{"formula": "zinc-blende InP", "sg": "F-43m", "case": "interstitial H, charge -1", "xc": "HSE06 (partly with r²SCAN force constants) + T-matrix", "remark": "not checked against measurements; the defect's scattering is probably a little low; a weak resonance can come from the cell's size; rough, as an atom is too loosely held to be harmonic; rough, as it relaxed to another structure than r2SCAN's; that move may be an artifact of one k-point", "phonon frequency at the scattering resonance [THz]": 0.10}
{"formula": "fluorinated m-HfO2(-111) with 18.3 F/nm²", "case": "ligand transfer F* + In(CH3)3 → CH3* + InF(CH3)2, which hands CH3 to a top Hf atom (originally bonded to 5 F and 3 O), 1.31 nm² supercell", "xc": "transition-state theory on rev-vdW-DF2//r²SCAN+rVV10", "remark": "r2SCAN+rVV10 missed its lab check on barriers; a barrierless path may exist; a lower path may exist; the products lie above the transition state; the starting site has a lower form; the surface is metastable, as it has a lower form", "log10 of the rate in s⁻¹ at which a free site reacts over the barrier with the gas at 1 Torr, 150 °C": -2.4, "log10 of the rate in s⁻¹ at which a free site reacts over the barrier with the gas at 1 Torr, 250 °C": -2.0, "log10 of the rate in s⁻¹ at which a free site reacts over the barrier with the gas at 1 Torr, 350 °C": -1.7, "log10 of the rate constant (s⁻¹) from the adsorbed state at 150 °C": 4.8, "log10 of the rate constant (s⁻¹) from the adsorbed state at 250 °C": 6.1, "log10 of the rate constant (s⁻¹) from the adsorbed state at 350 °C": 6.9}
{"formula": "4H-SiC", "sg": "P63mc", "case": "Pt on C's site, 4H polytype, quasi-cubic (k) C site, neutral, 1e20 defects/cm³", "xc": "HSE06 (partly with r²SCAN force constants) + T-matrix and Boltzmann transport", "remark": "the same calculation in r2SCAN missed its lab check; from a small supercell, whose images affect the defect strongly", "lattice thermal conductivity perpendicular to the c axis at 300 K [W/m·K]": 119, "κ_L ∥ c at 300 K [W/m·K]": 109}
{"formula": "the aqueous conversion of [Ce(SO4)2(OH)(H2O)3]⁻ (distorted dodecahedral, singlet, ligand bound by 4 sulfuryl O) to [Ce(SO4)2(OH)(H2O)3]⁻ (pentagonal bipyramidal, singlet, ligand bound by 3 sulfuryl O)", "case": "ligand, in any protonation state: sulfate", "xc": "PBE0-D3(BJ)/SMD//B3LYP-D4 with no outer waters", "remark": "not checked against measurements", "standard Gibbs free energy change at 25 °C [kJ mol⁻¹]": 4.4}
{"formula": "α-cristobalite SiO2(101) with 4.9 single silanols per nm²", "case": "etch step (*O)SiF3 + CH3F(g) → *OCH3 + SiF4(g) (CH3F breaking the last Si-O back bond; once the site has reacted with 2 HF), 1.63 nm² cell", "xc": "HSE06-D3(BJ)//r²SCAN+rVV10", "remark": "r2SCAN+rVV10 missed its lab check on barriers; a higher saddle may lie on the way; the saddle covers only a later part of the step; the saddle covers only part of the step", "reverse activation barrier with respect to the adsorbed final state [eV]": 2.69}
{"formula": "anatase TiO2", "sg": "I41/amd, No. 141", "case": "point defect Al(Ti), charge 0, spin 1/2, about Cs symmetry, nucleus: O with 1 Al at 1.94 Å and 2 Ti at 2.07 to 2.28 Å, with the most spin", "xc": "PBEsol on HSE06 geometries", "remark": "a lower, rearranged state exists", "¹⁷O isotropic hyperfine coupling constant [MHz]": -26.4, "anisotropic part b of the ¹⁷O hyperfine interaction (A∥ = a_iso + 2b) [MHz]": -97.7, "nuclear quadrupole coupling constant of ¹⁷O [MHz]": -10.1, "∫(ρ↑ − ρ↓) dV over the atom's Voronoi cell [electrons]": 0.670}
{"formula": "amorphous In-Ga-Zn oxide (In:Ga:Zn = 2:1:1)", "case": "O atom (neighbours Zn at 2.07 Å (which has 4 O), In at 2.15 Å (5 O), In at 2.26 Å (5 O), In at 2.35 Å (6 O)), defect-free, quenched sample 5", "xc": "r2SCAN", "remark": "not checked against measurements; a learned potential made the glass", "initial-state O 1s core-level shift (CLS) from the mean O binding energy in the defect-free film [eV]": 0.21}
{"formula": "Cu(110) + 16.7 Cl/nm² (adsorbed on the bare surface)", "case": "reaction HCl(g) → Cl(surface) + 1/2 H2(g), 0.72 nm² supercell", "xc": "r²SCAN+rVV10", "remark": "this method missed its lab check; a rebuilt layer, which a real surface needn't reach", "mean differential reaction energy over the range from zero to this coverage [eV]": -0.78}
{"formula": "gas-phase reaction GeCl3(OSiH3) → GeCl2(OSiH3) + Cl", "xc": "a collision-limit estimate on ωB97M-V//PBE0-D3(BJ)", "remark": "not checked against measurements", "upper bound on log10(k∞/s⁻¹) at 200 °C": -24.7, "upper bound on log10(k∞/s⁻¹) at 300 °C": -17.5, "upper bound on log10(k∞/s⁻¹) at 400 °C": -12.4}
{"formula": "gas-phase dissociative electron attachment e⁻ + Sn(O)Me → SnMe + O⁻", "xc": "CCSD(T)//ωB97X-D3(BJ)", "remark": "not checked against measurements", "thermodynamic threshold (T = 0 K) [eV]": 2.26}
{"formula": "MoO3(010) (α phase, bare surface)", "case": "ligand transfer O* + TiF4 → O-TiF3* + F*, which hands F to a top Mo atom (originally bonded to 6 O), 1.29 nm² supercell", "xc": "r²SCAN+rVV10", "remark": "the slab may be too thin", "interatomic F-Mo distance in the activated complex (bond made by the reaction) [Å]": 1.93, "interatomic Ti-O distance in the activated complex (bond made by the reaction) [Å]": 1.84, "Ti-F separation at the saddle point (bond broken in the reaction) [Å]": 2.84, "minimum possible magnitude of the TS imaginary frequency [cm^-1]": 37}
{"formula": "gaseous GeMe2I2⁺", "case": "doublet, rearranged, cation of: diiododimethylgermane", "xc": "ωB97X-D3(BJ)", "Hirshfeld charge on Ge [e]": 0.42, "Hirshfeld charge per I atom [e]": 0.23, "unpaired spin population on germanium from Hirshfeld analysis": 0.01, "Hirshfeld spin population per I atom": 0.50}
{"formula": "fluorinated monoclinic ZrO2(-111), with 18.0 F per nm²", "case": "reaction Zr* + 4 F* + 3 SiBr4(g) → Zr vacancy + ZrFBr3(g) + 3 SiFBr3(g) at a top Zr atom (originally bonded to already come out onto the surface, 6.4 Å from its site, and has 6 F), in a rebuilt form of the surface, 1.33 nm² cell", "xc": "ωB97M-V//r²SCAN+rVV10", "remark": "r2SCAN+rVV10 missed its lab check on which materials etch; the surface has many rebuilt forms, and lower ones may exist; the surface is metastable, as it has a lower form", "overall reaction energy per atom removed [eV]": 1.57}
{"formula": "amorphous phase of Al2SiO5", "case": "one He atom", "xc": "transition-state theory on PBE0-D3(BJ) on r²SCAN+rVV10 geometries", "remark": "not checked against measurements; a learned potential made the glass; uncertain by an order of magnitude or more; a real film may be far more permeable", "log10 permeability in mol/(m s Pa) at 25 °C (dilute-gas limit, median of 5 cells)": -29.6, "log10 permeability in mol/(m s Pa) at 200 °C (dilute-gas limit, median of 5 cells)": -23.6, "log10 permeability in mol/(m s Pa) at 400 °C (dilute-gas limit, median of 5 cells)": -20.5, "log10 permeability in mol/(m s Pa) at 900 °C (dilute-gas limit, median of 5 cells)": -17.4}
{"formula": "Si vacancy near the pseudomorphic Si0.5Ge0.5/Si(001) interface", "case": "4.9 Å into the Si0.5Ge0.5 from interface 1, at a site bonded to 2 Ge + 2 Si, Fermi level at the VBM of Si0.5Ge0.5, against Si", "xc": "r2SCAN", "remark": "one site in one model; not checked against measurements", "defect formation energy in charge state 0 [eV]": 2.90, "defect formation energy in charge state -1 [eV]": 3.04, "defect formation energy in charge state -2 [eV]": 3.43}
{"formula": "Si(111), with one H on each top Si atom", "case": "etch step (*Si)3SiH + HBr(g) → (*Si)3SiBr + H2(g) (HBr replacing H), 1.15 nm² cell", "xc": "HSE06-D3(BJ)//r²SCAN+rVV10", "remark": "not checked against measurements", "reactant adsorption energy before reaction (negative means binding) [eV]": -0.20, "overall reaction energy, separated reactants to separated products [eV]": -0.98, "reaction energy from the separated reactants to the adsorbed products, before desorption [eV]": -1.04, "desorption energy of the volatile product [eV]": 0.05}